CsAu<sub>2</sub>F<sub>7</sub> (C2/c), (001) surface, 6.3 Å thick film; HSE06; calculated minimum direct band gap: 4.332 eV
Ti<sub>4</sub>Mo<sub>2</sub>CoNi (I4/mmm); LDA; near-Fermi-level density of states (DOS, window half-width ≈ 0.4 eV): 0.938 states/eV per atom
TiNb<sub>10</sub> (C2/m), tantalum substituting for niobium (Ta<sub>Nb</sub>) (site 1 of 5), sublattice concentration 1/30; BEEF-vdW; near-Fermi-level density of states (DOS, window half-width ≈ 0.4 eV): 1.488 states/eV per atom
Pd (Fm-3m), W substituting for Pd, 1 in 27; PBEsol; near-Fermi-level density of states (DOS, window half-width ≈ 0.4 eV): 1.380 states/eV per atom
Y<sub>2</sub>GeCl<sub>2</sub> (R-3m); r2SCAN; average electron effective mass: 0.35 mₑ
Si<sub>4</sub>CGe<sub>3</sub> (I-42m), (100) surface, 13.1 Å thick film; PBEsol; E<sub>vac</sub> − E<sub>VBM</sub>: 4.8 eV
Sc<sub>3</sub>GaN<sub>4</sub> (C2/m), (010) surface, 6.2 Å thick film; HSE12+SOC; calculated bandgap energy: 2.9 eV
RuPt<sub>9</sub>Pd<sub>2</sub> (P4/mmm), aluminum substituting for platinum (Al<sub>Pt</sub>) (site 1 of 4), sublattice concentration 1/18; r2SCAN; cell length a: 3.892 Å; unit-cell edge length c: 11.86 Å; mean distance between the dopant and its 12 nearest neighbours: 2.718 Å; volume change per atom: -0.515 %
Ta<sub>2</sub>MoPt (P4/mmm); PBEsol; cell volume per atom: 16 A^3/atom
LiGdO2 (Pnma), (100) surface, 11.3 Å film; HSE06; E<sub>vac</sub> − E<sub>VBM</sub>: 6.7 eV
MgCd<sub>5</sub>S<sub>2</sub>Te<sub>4</sub> (P1), neutral tellurium vacancy defect (Vac<sub>Te</sub>) (site 2 of 4), 24-atom host supercell, chemical potentials taken from the elemental phases; r2SCAN; formation energy: 2.3 eV
HfPt<sub>2</sub>, film, in (101) orientation,, ~13 Å slab cut parallel to the {301} planes of the tetragonal parent structure; HSE06; near-Fermi-level density of states (DOS, window half-width ≈ 0.2 eV): 0.324 states/eV per atom